Cs3Y2PuTe6 (space group C2/m)
functional: r2SCAN+rVV10
5s orbital population per Te atom (occupied states): 1.7
normalized first moment of the occupied Te 5s projected density of states about the VBM: -10.47 eV
5p orbital population per Te atom (occupied states): 4.8
normalized first moment of the occupied Te 5p projected density of states about the VBM: -1.93 eV

monoclinic Tl2Sc2TeS6 (space group C2/m)
functional: r2SCAN+rVV10
6s orbital population per Tl atom (occupied states): 1.9
normalized first moment of the occupied Tl 6s projected density of states about the VBM: -4.37 eV
6p orbital population per Tl atom (occupied states): 0.9
3d orbital population per Sc atom (occupied states): 1.6
5s orbital population per Te atom (occupied states): 1.9
normalized first moment of the occupied Te 5s projected density of states about the VBM: -11.19 eV

tetragonal Cs2CdSnF6 (space group P4/mmm)
functional: r2SCAN meta-GGA
5p orbital population per Sn atom (occupied states): 0.8
normalized first moment of the occupied Sn 5p projected density of states about the VBM: -6.39 eV
2p orbital population per F atom (occupied states): 5.7
normalized first moment of the occupied F 2p projected density of states about the VBM: -5.22 eV

monoclinic Zr3TiCo3 (space group C2/m)
functional: r2SCAN meta-GGA
4d orbital population per Zr atom (occupied states): 3.1
occupied Zr 4d band centre relative to EF: -2.09 eV
3d orbital population per Ti atom (occupied states): 2.9
occupied Ti 3d band centre relative to EF: -1.94 eV
3d orbital population per Co atom (occupied states): 7.9
occupied Co 3d band centre relative to EF: -2.04 eV

orthorhombic Au3Sn2Ge (space group Cmc2_1)
functional: r2SCAN meta-GGA
4s orbital population per Ge atom (occupied states): 1.7
occupied Ge 4s band centre relative to EF: -8.32 eV
4p orbital population per Ge atom (occupied states): 2.8
occupied Ge 4p band centre relative to EF: -3.53 eV

C14H10N2 (space group P21/c)
functional: r2SCAN+rVV10
2p orbital population per C atom (occupied states): 2.7
normalized first moment of the occupied C 2p projected density of states about the VBM: -5.29 eV
1s orbital population per H atom (occupied states): 0.6
normalized first moment of the occupied H 1s projected density of states about the VBM: -6.71 eV
2p orbital population per N atom (occupied states): 3.7
normalized first moment of the occupied N 2p projected density of states about the VBM: -6.76 eV

monoclinic Pu2Br5 (space group P2_1/m)
functional: r2SCAN+rVV10
6d orbital population per Pu atom (occupied states): 1.7
5f orbital population per Pu atom (occupied states): 5.6
occupied Pu 5f band centre relative to EF: -0.92 eV
4p orbital population per Br atom (occupied states): 5.2
occupied Br 4p band centre relative to EF: -4.44 eV

monoclinic LuBiO4 (space group C2/c)
functional: r2SCAN meta-GGA
5d orbital population per Lu atom (occupied states): 1.1
normalized first moment of the occupied Lu 5d projected density of states about the VBM: -2.69 eV
4f orbital population per Lu atom (occupied states): 14
normalized first moment of the occupied Lu 4f projected density of states about the VBM: -1.68 eV
6s orbital population per Bi atom (occupied states): 1.0
normalized first moment of the occupied Bi 6s projected density of states about the VBM: -8.72 eV

cubic Y2InTe4 (space group Fd-3m)
functional: r2SCAN+rVV10
4d orbital population per Y atom (occupied states): 1.9
5s orbital population per In atom (occupied states): 1.4
occupied In 5s band centre relative to EF: -5.50 eV
5p orbital population per In atom (occupied states): 1.5
5s orbital population per Te atom (occupied states): 1.7
occupied Te 5s band centre relative to EF: -11.67 eV

Y6Sb2AsSe3 (space group C2/m)
functional: r2SCAN+rVV10
4d orbital population per Y atom (occupied states): 2.1
5s orbital population per Sb atom (occupied states): 1.5
occupied Sb 5s band centre relative to EF: -9.97 eV
5p orbital population per Sb atom (occupied states): 3.9
occupied Sb 5p band centre relative to EF: -2.98 eV
4s orbital population per As atom (occupied states): 1.5

triclinic C16H12Cl2O2S (space group P-1)
functional: r2SCAN+rVV10
2p orbital population per C atom (occupied states): 2.8
normalized first moment of the occupied C 2p projected density of states about the VBM: -5.10 eV
1s orbital population per H atom (occupied states): 0.7
normalized first moment of the occupied H 1s projected density of states about the VBM: -5.77 eV
2p orbital population per O atom (occupied states): 4.5
normalized first moment of the occupied O 2p projected density of states about the VBM: -4.22 eV

orthorhombic SrCaAgSi3 (space group Fmmm)
functional: r2SCAN meta-GGA
4d orbital population per Ag atom (occupied states): 9.8
occupied Ag 4d band centre relative to EF: -5.76 eV
3p orbital population per Si atom (occupied states): 3.5
occupied Si 3p band centre relative to EF: -3.08 eV

tetragonal Li2HfTiPt2In2 (space group P-4m2)
functional: r2SCAN meta-GGA
5d orbital population per Hf atom (occupied states): 3.1
normalized first moment of the occupied Hf 5d projected density of states about the VBM: -2.16 eV
3d orbital population per Ti atom (occupied states): 2.9
normalized first moment of the occupied Ti 3d projected density of states about the VBM: -1.38 eV
5d orbital population per Pt atom (occupied states): 8.9
normalized first moment of the occupied Pt 5d projected density of states about the VBM: -3.66 eV

triclinic C38H28N2O8 (space group P-1)
functional: r2SCAN+rVV10
2p orbital population per C atom (occupied states): 2.7
normalized first moment of the occupied C 2p projected density of states about the VBM: -4.59 eV
1s orbital population per H atom (occupied states): 0.7
normalized first moment of the occupied H 1s projected density of states about the VBM: -5.73 eV
2p orbital population per O atom (occupied states): 4.7
normalized first moment of the occupied O 2p projected density of states about the VBM: -3.74 eV

triclinic CoMnB2O5 (space group P-1)
functional: r2SCAN+U
3d orbital population per Co atom (occupied states): 7.2
normalized first moment of the occupied Co 3d projected density of states about the VBM: -2.86 eV
3d orbital population per Mn atom (occupied states): 5.2
normalized first moment of the occupied Mn 3d projected density of states about the VBM: -2.09 eV
2p orbital population per B atom (occupied states): 1.1
normalized first moment of the occupied B 2p projected density of states about the VBM: -6.04 eV

monoclinic KAmO4 (space group C2/c)
functional: r2SCAN meta-GGA
2p orbital population per O atom (occupied states): 4.4
normalized first moment of the occupied O 2p projected density of states about the VBM: -2.66 eV